{"compound": "OH-terminated amorphous HfO2 (6.7 OH nm⁻²)", "system": "reaction [C7H17NO2Si]H* + Hf(NMe2)4 → [C7H17NO2Si]Hf(NMe2)3* + HNMe2 (Hf(NMe2)4 = tetrakis(dimethylamido)hafnium) at a full inhibitor layer of (3-aminopropyl)triethoxysilane (bound by APTES + H* → SiC7H18NO2* + C2H6O; 1.7 per nm²), 1.19 nm² cell", "method": "r²SCAN+rVV10", "remark": "one patch of a glass that a learned potential made", "partial charge of the reacting H atom at the transition state from Bader analysis [e]": 0.47, "partial charge of the reacting Hf atom at the transition state from Bader analysis [e]": 2.47}